celestine (SrSO4) (Pnma), (100) surface, ending in O over S, 2 O and Sr, from the bulk band edges / r²SCAN / E_vac − E_VBM: 9.38 eV
orthorhombic MgCd2Se2S(1 0 0) surface (Cmc21), terminated by CdSe over MgS, from the bulk band edges / HSE / E_vac − E_VBM: 6.78 eV
monoclinic Sc2V4O9(0 0 1) surface (P2/c), terminated by V over 3 O and Sc, from the bulk band edges / r²SCAN+U / E_vac − E_VBM: 4.30 eV
GdBiO4 (C2/c), (110) surface, ending in O over Bi, from the bulk band edges / r²SCAN / E_vac − E_VBM: 5.62 eV
orthorhombic KNOF2(0 0 1) surface (Pnma), terminated by O over N, 2 F, K and O, from the bulk band edges / HSE / E_vac − E_VBM: 7.70 eV
Pb2UTeO8 (P21/c), (100) surface, ending in half a plane of Pb over 2 O, from the bulk band edges / HSE / E_vac − E_VBM: 5.82 eV
BaZnOS (Cmcm), (100) surface, ending in BaZnOS over BaZnOS, from the bulk band edges / HSE / E_vac − E_VBM: 4.96 eV
CaP2O6 (P21/c), (001) surface, ending in O over PO2 and O, from the bulk band edges / HSE / E_vac − E_VBM: 10.70 eV
monoclinic IrV3O9(0 0 1) surface (C2/c), terminated by a half layer of IrO over O, from the bulk band edges / r²SCAN+U / E_vac − E_VBM: 6.33 eV
rhombohedral Ag3AsSe3(11-20) surface (R3c), terminated by Se over a half layer of As and Ag, from the bulk band edges / r²SCAN / E_vac − E_VBM: 4.90 eV
hexagonal Ba3SrNb2O9(0001) surface (P63/m), terminated by a half layer of Sr over 3 O, from the bulk band edges / r²SCAN / E_vac − E_VBM: 3.61 eV
triclinic C6H3B3F9K3(0 0 1) surface (P-1), terminated by F over F and B, from the bulk band edges / HSE / E_vac − E_VBM: 7.33 eV
orthorhombic AuV2S4(0 3 1) surface (Imm2), terminated by V over S and S, from the bulk band edges / HSE / E_vac − E_VBM: 6.09 eV
Mg2Sn2As3P (C2), (110) surface, ending in half a plane of As over Mg, from the bulk band edges / HSE / E_vac − E_VBM: 4.82 eV
Li4Al3Ge3O12Br sodalite(1 1 0) surface, terminated by a half layer of AlGe over 2 O, from the bulk band edges / r²SCAN / E_vac − E_VBM: 7.30 eV
MgRu2O8 (P1), (112) surface, ending in half a plane of O over O, from the bulk band edges / r²SCAN+rVV10 / E_vac − E_VBM: 6.50 eV
II-Ni4Nb2O9(1 0 0) surface, terminated by Ni2O2 over O, from the bulk band edges / r²SCAN+U / E_vac − E_VBM: 6.01 eV
Ti(CO3)2 (P21/c), (001) surface, ending in half a plane of O over Ti, from the bulk band edges / r²SCAN / E_vac − E_VBM: 8.99 eV
rhombohedral ZnGa4As4S(01-120) surface (R3m), terminated by ZnGa4As4S over ZnGa4As4S, from the bulk band edges / r²SCAN / E_vac − E_VBM: 5.18 eV
monoclinic Li3Ba2NbN4(0 0 1) surface (C2/c), terminated by Li over BaN, from the bulk band edges / HSE / E_vac − E_VBM: 3.43 eV
monoclinic Zn2Ti3O8(1 1 0) surface (C2/m), terminated by O over O and Zn, from the bulk band edges / HSE / E_vac − E_VBM: 7.66 eV
orthorhombic Sr3In2P4(1 0 0) surface (Pnnm), terminated by a half layer of Sr over In, from the bulk band edges / HSE / E_vac − E_VBM: 3.61 eV
Cu(IO3)2 (P21), (001) surface, ending in I over O and O, from the bulk band edges / HSE / E_vac − E_VBM: 7.10 eV
BaTe2 (Pnma), (001) surface, ending in Te over Te, from the bulk band edges / HSE / E_vac − E_VBM: 5.49 eV